First-principles data

- Nb [Im3̄m], nitrogen atoms inserted at random interstitial positions, defect-to-lattice-site ratio 6.0:100: r2SCAN on PBEsol geometries approximate Nb share of the projected DOS at the Fermi level 100 %, approximate N share of the projected DOS at the Fermi level 0.0 %
- Cu2Al3 [P-3m1], antisite disorder, long-range order parameter 0.75, where 1 is ordered and 0 random: r2SCAN on PBEsol geometries (remark: a cell changed shape, which a film might not allow) approximate Al share of the projected DOS at the Fermi level 38 %, approximate Cu share of the projected DOS at the Fermi level 62 %
- Al₂Cu [I4/mcm], Ir randomly substituted for Cu, 36% of Cu sites, equivalent to 11.9 per 100 total lattice sites: r2SCAN on PBEsol geometries approximate Cu share of the projected DOS at the Fermi level 28 %, approximate Al share of the projected DOS at the Fermi level 38 %, approximate Ir share of the projected DOS at the Fermi level 34 %
- Al₃Sc [Pm3̄m], Ti randomly substituted for Sc, 23% of Sc sites, equivalent to 5.8 per 100 total lattice sites: r2SCAN on PBEsol geometries approximate Sc share of the projected DOS at the Fermi level 47 %, approximate Al share of the projected DOS at the Fermi level 26 %, approximate Ti share of the projected DOS at the Fermi level 27 %